First-principles data

Compound; Symmetry; Case; Method; Remark; Result
a-In-Ga-O (cation ratio In:Ga = 1:2); -; "Ga atom (bonded to 6 O; 3.99 Å from the defect) at interstitial H (charge -1; as H on metal; nearest metals Ga at 1.5 Å, Ga at 1.9 Å, Ga at 2.8 Å, In at 3.0 Å and Ga at 3.1 Å)"; HSE06 on r2SCAN geometries; "such values missed their lab check; a learned potential made the glass; usually not the lowest form at this charge"; ⁷¹Ga C_Q -24.5 MHz
SiO2 on Si0.75Ge0.25(001) strained to Si; -; "Ge atom (bonded to 2 Si at 2.40 to 2.41 Å and 1 Ge at 2.58 Å; 2.0 Å from the defect's centre; 8.1 Å into the Si0.75Ge0.25 from the other interface) at a Si vacancy (charge 0; 8.9 Å into the Si0.75Ge0.25 from the interface) in a stack"; HSE06 ΔSCF; "atoms' shifts narrowly missed their lab check; one small model of the interface; the alloy is an ordered stand-in"; Ge 2p BE shift vs. the same atom without the defect 0.09 eV
GaP; -; pair made of substitutional Zn on the Ga site and a H interstitial defect, charge -1, spin 1/2, about Cs symmetry, nucleus: Ga with 4 P at 2.34 to 2.37 Å and 1 H at 2.54 Å, 3.85 Å from the atom with the most spin, mean of 2 alike; hybrid DFT (HSE06); "this charge is never the stable one; the isotropic part lacks core polarization"; "isotropic hf interaction constant a of ⁶⁹Ga 195 MHz; ⁶⁹Ga anisotropic hyperfine parameter b (A∥ = a + 2b) 3.93 MHz"
ZrSiO4; I41/amd; vacancy of Zr, charge -1, spin 1/2, about C1 symmetry, nucleus: O with 1 Si at 1.63 Å and 2 Zr at 2.13 to 2.34 Å, 2.76 Å from the atom with the most spin; r2SCAN on HSE06 geometries; "this charge is never the stable one; the state is in doubt"; integrated spin magnetization in the atom's Voronoi volume 0.039 electrons
InP; F-43m, cubic; ordered alloy with arsenic at a site fraction x = 1/8 on the phosphorus sublattice, neutral In8P7As cell of symmetry F-43m, in tension along [111], other stresses relaxed; DFT (r2SCAN); -; "[1-10] lateral strain at a longitudinal tensile strain of 15% -2.0 %; [1-10] lateral strain at a longitudinal tensile strain of 16.4% -2.0 %; [1-10] lateral strain at a longitudinal tensile strain of 17.5% -2.0 %; [1-10] lateral strain at a longitudinal tensile strain of 18.8% -1.9 %; [1-10] lateral strain at a longitudinal tensile strain of 20% -1.8 %"
ZnSe; -; substitutional P on the Se site, net spin 1 μB at charge 0 and 0 μB at charge -1; DD-r2SCAN; -; "configuration coordinate displacement ΔQ for the 0/-1 transition 2.59 amu^½ Å; largest atomic displacement between the 0 and -1 charge states 0.17 angstrom"
amorphous 1:2:1 indium-gallium-zinc oxide; -; "Zn atom (bonded to 5 O; to 4 O without the defect; 3.43 Å from the defect) at interstitial H (charge +1; as a hydroxyl; nearest metals Ga at 2.4 Å, Ga at 2.8 Å, Ga at 2.8 Å, Zn at 2.8 Å and Ga at 2.9 Å)"; HSE06 on r2SCAN geometries; "such values missed their lab check; a learned potential made the glass; includes a lasting rearrangement of the glass"; ⁶⁷Zn quadrupolar coupling constant C_Q 27.0 MHz
AlAs; F-43m, cubic; As primary knock-on atom (PKA), bonded to 4 Al, 144-atom cell at 0 K, kicked along [0.75 0.4 1], 54° from pointing at a bonded neighbour, on a line that passes 1.4 Å from the As atom 3.8 Å ahead; r2SCAN molecular dynamics; -; "maximum kinetic energy of any atom other than the PKA at a recoil energy of 6.91 eV 2.2 eV; maximum kinetic energy of any atom other than the PKA at a recoil energy of 8.29 eV 2.2 eV; maximum kinetic energy of any atom other than the PKA at a recoil energy of 9.95 eV 2.3 eV; maximum kinetic energy of any atom other than the PKA at a recoil energy of 11.9 eV 1.1 eV; maximum kinetic energy of any atom other than the PKA at a recoil energy of 14.3 eV 2.4 eV; maximum kinetic energy of any atom other than the PKA at a recoil energy of 15.7 eV 2.0 eV"